DFT results

| compound | symmetry | case | method | remark | result |
|---|---|---|---|---|---|
| cubic TiC | No. 225 | migration of the Cl interstitial, at rest Cl takes a site of C and pushes that atom out, under 1 bar of Cl2, as if the solution stayed dilute and no compound formed | r2SCAN + harmonic transition-state theory | not checked against measurements; the lowest interstitial has a host atom off its site, which may take a high barrier to reach; the small cell strains the saddle, raising its energy; a lower path may have been missed | log10 permeability in atoms/(m·s) at 100 °C -112.2; log10 permeability in atoms/(m·s) at 400 °C -53.8; log10 permeability in atoms/(m·s) at 800 °C -26.6 |
| W at the coincidence interface of Ir(111) with Al-terminated α-Al2O3(0001) | - | one solute atom per 0.77 nm², matched at 3:1 surface cells, rotated by 30°, Al2O3 strained by -1.1% and -1.1% | r2SCAN | this method missed its lab check; an idealized interface, with no sites tried inside the Al2O3; the cell's two interfaces act on each other across the thin layer | change in Griffith work of interfacial separation per solute atom (Rice-Wang, negative if embrittling), solute on the iridium fracture surface 0.04 eV; ΔW_sep (solute on the Ir fracture surface) 0.01 J/m2 |
| one Cr adatom on Si(111):Cl (one Cl on each surface Si) | - | - | transition-state theory on PBEsol with r2SCAN+rVV10's prefactor | the same calculation in r2SCAN+rVV10 missed its lab check on barriers; the adatom is metastable, as it's lower once it enters or rearranges the surface; only a scale, as the barrier is under 3 kT | jump rate per path along the easiest diffusion direction at 400 °C 2.3e+11 s⁻¹ |
| H-transfer step from adsorbed CH2OH to the Ir(100) surface, CH2OH* → CHOH* + H* | - | - | harmonic transition-state theory on optB88-vdW//rev-vdW-DF2 | the same calculation in rev-vdW-DF2 missed its lab check on barriers; the saddle is mainly another motion than the bond's breaking | log10 kf(200 °C) in s⁻¹ 10.3; log10 kf(300 °C) in s⁻¹ 10.8; log10 kf(400 °C) in s⁻¹ 11.2; log10 of the site-normalized backward rate constant in s⁻¹ at unit coverages, 300 °C 5.2 |